Computed values

GaAl3P4 (space group P-43m), interstitial C, an ordered alloy; HSE06; closest carbon–phosphorus distance, charge state +2: 1.62 Å; closest carbon–phosphorus distance, charge state +1: 1.65 Å; closest carbon–phosphorus distance, charge state 0: 1.70 Å; closest carbon–phosphorus distance, charge state -1: 1.77 Å; closest carbon–phosphorus distance, charge state -2: 1.85 Å